DFT results

Calculations on ZrO2:Bi (18.8 cat%) in the monoclinic P21/c phase with compensating V_O on 4.69% of sites (cell and ions relaxed to zero stress, single Zr26Bi6O61 SQS cell) with HSE06 (remark: not checked against measurements) yield a mean optical dielectric constant of 4.74.
Calculations on P21/c ZrO2 co-doped with 3.12% La and 3.12% Gd on the cation sublattice, charge-compensated by vacancies on 1.56% of O sites (cell and ions relaxed to zero stress, single Zr30LaGdO63 SQS cell) with r²SCAN+rVV10 (remark: not checked against measurements) yield a mean optical dielectric constant of 4.85.
Calculations on Hf0.5Zr0.5O2 in the tetragonal P42/nmc structure with Ba replacing 3.12% of the cations, charge-balanced by vacancies on 1.56% of the O sites (cell and ions relaxed to zero stress, single Zr16Hf15BaO63 SQS cell) with HSE06 (remark: not checked against measurements; the tetragonal cell is distorted, and is tetragonal only on average) yield a mean optical dielectric constant of 4.56.
With HSE06, we obtain for monoclinic (P21/c) Hf0.5Zr0.5O2 with La on 3.12% of the cation sites, Ga on 3.12% of the cation sites and compensating vacancies on 1.56% of the O sites (stress-free, one quasi-random Hf15Zr15LaGaO63 cell) (remark: not checked against measurements) a mean optical dielectric constant of 4.36.
Calculations on HfO2 in the tetragonal P42/nmc structure with Mg replacing 3.12% of the cations, charge-balanced by vacancies on 1.56% of the O sites (cell and ions relaxed to zero stress, single Hf31MgO63 SQS cell) with HSE06 (remark: not checked against measurements; the tetragonal cell is distorted, and is tetragonal only on average; the cell is held, and may deform if free) yield a mean optical dielectric constant of 4.38.
With HSE06, we obtain for HfO2 in the tetragonal P42/nmc structure with Sm replacing 18.8% of the cations, charge-balanced by vacancies on 4.69% of the O sites (cell and ions relaxed to zero stress, single Hf26Sm6O61 SQS cell) (remark: not checked against measurements; the tetragonal cell is distorted, and is tetragonal only on average; the cell is held, and may deform if free; nearer to cubic than to tetragonal) a mean optical dielectric constant of 4.33.
With LDA, we obtain for ZrO2 (polar orthorhombic Pca2₁) doped with Pb on 6.25% of the cation sublattice and charge-balanced by vacancies on 3.12% of O sites (cell and ions relaxed to zero stress, single Zr30Pb2O62 SQS cell) (remark: not checked against measurements) a mean optical dielectric constant of 5.64.
Calculations on P21/c Hf0.5Zr0.5O2 co-doped with 3.12% Ta on the cation sublattice and 1.56% N on the anion sublattice (cell and ions relaxed to zero stress, single Zr16Hf15TaO63N SQS cell) with r2SCAN (remark: not checked against measurements) yield a mean optical dielectric constant of 4.78.
With r2SCAN, we obtain for HfO2 (polar orthorhombic Pca2₁) doped with Sr on 9.38% of the cation sublattice and charge-balanced by vacancies on 4.69% of O sites (cell and ions relaxed to zero stress, single Hf29Sr3O61 SQS cell) (remark: not checked against measurements; the polar phase is strongly distorted) a mean optical dielectric constant of 4.52.
With HSE06, we obtain for polar orthorhombic (Pca21) HfO2 with Sc on 6.25% of the cation sites and Nb on 6.25% of the cation sites (cell and ions relaxed to zero stress, single Hf28Sc2Nb2O64 SQS cell) (remark: not checked against measurements) a mean optical dielectric constant of 4.51.
With r²SCAN+rVV10, we obtain for Ga,Sc-codoped polar orthorhombic (Pca2_1) ZrO2 with Ga on 6.25% and Sc on 6.25% of the cation sites and compensating vacancies on 3.12% of the O sites (cell and ions relaxed to zero stress, single Zr28Ga2Sc2O62 SQS cell) (remark: not checked against measurements; the polar phase is strongly distorted) a mean optical dielectric constant of 4.91.
Calculations on ZrO2 in the tetragonal P42/nmc structure with Al replacing 6.25% of the cations, charge-balanced by vacancies on 1.56% of the O sites (epitaxially strained to the (111) plane of the polar phase at -3% biaxial strain, in its own lowest-energy orientation, single Zr30Al2O63 SQS) with LDA (remark: not checked against measurements) yield a mean optical dielectric constant of 5.39.
With LDA, we obtain for the tetragonal polymorph of ZrO2 (P42/nmc) with 12.5% of its cation sites taken by Al and 6.25% by Mo (cell and ions relaxed to zero stress, single Zr26Al4Mo2O64 SQS cell) (remark: not checked against measurements; the tetragonal cell is distorted, and is tetragonal only on average) a mean optical dielectric constant of 5.49.
With r2SCAN, we obtain for HfO2:Ni (3.12 cat%) in the monoclinic P21/c phase with compensating V_O on 1.56% of sites (cell and ions relaxed to zero stress, single Hf31NiO63 SQS cell) (remark: not checked against measurements) a mean optical dielectric constant of 4.54.
With r²SCAN+rVV10, we obtain for tetragonal (P42/nmc) Hf0.5Zr0.5O2 with Ge on 6.25% of the cation sites (clamped to the polar phase's (001) plane at -2% biaxial strain, in its own lowest orientation, one quasi-random Hf15Zr15Ge2O64 cell) (remark: not checked against measurements) a mean optical dielectric constant of 4.89.
With LDA, we obtain for HfO2 in the tetragonal P42/nmc structure with Gd replacing 12.5% of the cations, charge-balanced by vacancies on 3.12% of the O sites (epitaxially strained to the (111) plane of the polar phase at +2% biaxial strain, in its own lowest-energy orientation, single Hf28Gd4O62 SQS) (remark: not checked against measurements; the tetragonal cell is distorted, and is tetragonal only on average) a mean optical dielectric constant of 5.05.
With PBEsol, we obtain for tetragonal (P42/nmc) Hf0.5Zr0.5O2 with Y on 12.5% of the cation sites and compensating vacancies on 3.12% of the O sites (clamped to the polar phase's (111) plane at 0% biaxial strain, in its own lowest orientation, one quasi-random Hf14Zr14Y4O62 cell) (remark: not checked against measurements; the tetragonal cell is distorted, and is tetragonal only on average) a mean optical dielectric constant of 5.20.
Calculations on Y,Sc-codoped polar orthorhombic (Pca2_1) Hf0.5Zr0.5O2 with Y on 3.12% and Sc on 3.12% of the cation sites and compensating vacancies on 1.56% of the O sites (cell and ions relaxed to zero stress, single Hf15Zr15YScO63 SQS cell) with LDA (remark: not checked against measurements) yield a mean optical dielectric constant of 5.26.
Calculations on polar orthorhombic (Pca21) Hf0.5Zr0.5O2 with S on 3.12% of the anion sites (stress-free, one quasi-random Hf16Zr16O62S2 cell) with LDA (remark: not checked against measurements) yield a mean optical dielectric constant of 5.59.
Calculations on Hf0.5Zr0.5O2:Mn (6.25 cat%) in the monoclinic P21/c phase with compensating V_O on 3.12% of sites (cell and ions relaxed to zero stress, single Hf15Zr15Mn2O62 SQS cell) with r2SCAN (remark: not checked against measurements) yield a mean optical dielectric constant of 4.65.
With PBEsol, we obtain for ZrO2 in the tetragonal P42/nmc structure with Be replacing 3.12% of the cations, charge-balanced by vacancies on 1.56% of the O sites (epitaxially strained to the (111) plane of the polar phase at 0% biaxial strain, in its own lowest-energy orientation, single Zr31BeO63 SQS) (remark: not checked against measurements) a mean optical dielectric constant of 5.46.
Calculations on Ge-doped monoclinic ZrO2 (P21/c) with 25% of cation sites substituted (cell and ions relaxed to zero stress, single Zr24Ge8O64 SQS cell) with r²SCAN+rVV10 (remark: not checked against measurements; the monoclinic phase is strongly distorted) yield a mean optical dielectric constant of 4.75.
Calculations on the tetragonal polymorph of ZrO2 (P42/nmc) with cerium replacing 6.25% of the host cations (epitaxially strained to the (111) plane of the polar phase at -3% biaxial strain, in its own lowest-energy orientation, single Zr30Ce2O64 SQS) with r²SCAN+rVV10 (remark: not checked against measurements; the tetragonal cell is distorted, and is tetragonal only on average) yield a mean optical dielectric constant of 5.05.
With LDA, we obtain for HfO2 in the tetragonal P42/nmc structure with Nd replacing 6.25% of the cations, charge-balanced by vacancies on 1.56% of the O sites (cell and ions relaxed to zero stress, single Hf30Nd2O63 SQS cell) (remark: not checked against measurements; the tetragonal cell is distorted, and is tetragonal only on average) a mean optical dielectric constant of 5.15.